Calculated properties

Compound & Symmetry & Case & Functional & Result \\
\hline
GeSe & - & sheet, +0.5% biaxial strain in its plane & LDA & mean distance to the nearest neighbour 2.488 Å; height between the outermost atoms 2.612 Å; shortest distance from Ge to its first shell of neighbours 2.488 Å; longest distance from Ge to its first shell of neighbours 2.648 Å \\
Ba3AlNbO7 & I4mm & using the Sr3AlNbO7 cell parameters & PBEsol & mean distance to the nearest neighbour 2.081 Å; mean distance from the Ba site to its first shell of neighbours 2.677 Å \\
ordered Cd0.5Zn0.5Te & R3m & +2.4% shear deformation between [1-100] and [0001] & PBEsol & mean distance to the nearest neighbour 2.678 Å; shortest distance from Te to its first shell of neighbours 2.630 Å; longest distance from Te to its first shell of neighbours 2.800 Å \\
Sr2N & R-3m & on the lattice of Ca2N & r²SCAN & mean distance to the nearest neighbour 2.496 Å; mean distance from the Sr site to its 3 nearest neighbours 2.496 Å \\
CoCrCl6 & - & nanosheet, uniaxial Δa/a_0 = +4% at fixed transverse dimensions, with a the shortest lattice vector & PBEsol & mean distance to the nearest neighbour 2.249 Å; height between the outermost atoms 2.563 Å; shortest distance from Cl to its first shell of neighbours 2.233 Å; longest distance from Cl to its first shell of neighbours 2.338 Å \\
KCdSb & P63mc & using the KZnSb cell parameters & PBEsol & mean distance to the nearest neighbour 2.938 Å; mean distance from the Cd site to its 3 nearest neighbours 2.658 Å \\
SrTiO3 & R3m & using the BaTiO3 cell parameters & PBEsol & mean distance to the nearest neighbour 2.038 Å; mean distance from the Sr site to its 12 nearest neighbours 2.825 Å \\
MnOBr & - & nanosheet & r²SCAN & mean distance to the nearest neighbour 2.148 Å; height between the outermost atoms 5.447 Å; lattice constant a 3.402 Å; lattice constant b 3.806 Å; mean distance from the Mn site to its 4 nearest neighbours 2.033 Å \\